Calculated properties

SiCl(ads) on TiSi2(021) (C49 structure, Si termination, a < c < b); rev-vdW-DF2; d_min(Si_ads-Si_surf): 2.51 Å; d_min(Si–Ti), adsorbate Si to surface Ti: 2.68 Å; internal Si-Cl bond length of the adsorbate: 2.09 Å
SiClF2 surface species on an MoSi2(112) slab (tetragonal, Si-terminated); rev-vdW-DF2 (remark: some starts fell apart, so it may be short-lived); d_min(Si_ads-Si_surf): 2.33 Å; internal F-Si bond length of the adsorbate: 1.60 Å; internal Si-Cl bond length of the adsorbate: 2.06 Å